Q: What does DFT (PBE) give for beta-diniobium nitride?
A: The electronic DOS in a window of about ±0.4 eV centered on the Fermi energy is 0.432 states/eV per atom.

Q: What does RPBE give for SnGeSi2O8 (C2)?
A: The theoretical energy band gap is 3.6 eV.

Q: What does DFT (PBE) give for the (11-20) surface of RuIr (P-6m2) (5.4 Å film)?
A: The electronic DOS in a window of about ±0.2 eV centered on the Fermi energy is 1.583 states/eV per atom.

Q: What does DFT (PBE) give for a (11-20)-oriented surface of Cu1 Mn1 Se2 (R-3m) (t_film = 5.6 Å)?
A: The E_surf is 0.6 J/m2.

Task: estimate the DFT (PBE) result for a (11-20)-oriented surface of Co1 Cu1 (P-6m2) (t_film = 7.4 Å).
Answer: E_vac − E_F 3.8 eV

Q: What does PBEsol+D3 give for orthorhombic antimony selenide (Pnma)?
A: The hole effective mass m_h* harmonically averaged over directions is 0.412 m0.

Task: estimate the HSE06@PBE result for Al1 Ga1 Mg1 O4 (Imma).
Answer: theoretical energy band gap 5.8 eV

Q: What does DFT (PBEsol) give for Hf1 O4 W1 (P4/mmm)?
A: The electronic DOS in a window of about ±0.2 eV centered on the Fermi energy is 0.702 states/eV per atom.

Task: estimate the GFN1-xTB (tight binding) result for ordered Sn0.625Si0.375 (P-43m).
Answer: cell volume per atom 29 Å³/atom

Task: estimate the DFT (PBEsol) result for a (110)-oriented surface of Ir1 Mo1 O5 (Amm2) (t_film = 4.1 Å).
Answer: mean nearest-neighbor separation 1.819 angstrom, geometric slab thickness excluding atomic radii 4.804 angstrom and shortest nearest-neighbor distance 1.675 angstrom

Q: What does DFT (PBEsol) give for a (111) thin film of lanthanum dihydride (LaH2) (~10 Å thick, outermost H replaced by Br)?
A: The thickness d from the bottommost to the topmost atom is 10.20 angstrom and the first-neighbor distance from a substitutional site to the film's host atoms is 3.002 angstrom.

Q: What does DFT (LDA) give for a neutral Al vacancy in Mg2AlNbO6 (R3) (40-atom cell)?
A: The mean outward relaxation of the nearest neighbours around the defect is 0.234 angstrom and the largest atomic shift in the host crystal is 0.299 angstrom.

Q: What does rVV10 give for a Pb-on-Ga substitution in Ga1 S1 Se1 Tl1 (P-6m2) (Pb doping level: 25%)?
A: The cell length a is 4.041 angstrom, the c-axis lattice parameter is 16.21 angstrom, the average bond length at the dopant site (4 nearest neighbors) is 2.812 angstrom and the relative variation of the volume per atom is 5.527 %.

Task: estimate the WC result for ordered Al0.75Ga0.25P (P-43m) (remark: doubtful: it includes the strain energy of another functional's geometry).
Answer: alloy formation enthalpy from the F-43m parent compounds AlP and GaP 2.854 meV atom⁻¹

Task: estimate the rVV10 result for a Te-on-Br substitution (2-fold site) in Br2 Mo2 S1 (Cmcm) (1 out of 12) (remark: doubtful: the moment doesn't fit the electron count, so bands are partly filled on this k-mesh).
Answer: net spin magnetization integrated over the cell 0.746 Bohr magnetons and maximum site-projected spin moment 0.213 Bohr magnetons

Task: estimate the DFT (PBEsol) result for a neutral vacant Ge site in Ge1 N2 O1 Si1 (Cm) (30-atom host supercell, chemical potentials taken from the elemental phases).
Answer: formation energy 10.3 eV